Calculated properties

## CGe3Sn4 in No. 215
DFT-PBEsol results
energy of formation: 0.35 eV per atom

## CoSn8Y2 in No. 123
DFT-PBE results
energy of formation: -0.29 eV per atom